DFT results

Within r2SCAN on HSE06 geometries, N_O-Ag_Zn in zinc(II) oxide (charge +1, spin 1/2, about Cs symmetry, nucleus: Zn with 3 O at 1.94 to 1.96 Å, 3.09 Å from the atom with the most spin, mean of 2 alike) (remark: this charge is never the stable one; the ground state is unsure) is found to have a quadrupole coupling eQVzz/h of ⁶⁷Zn of 28.1 MHz and a net spin on the atom (in its Voronoi cell) of -0.049 electrons.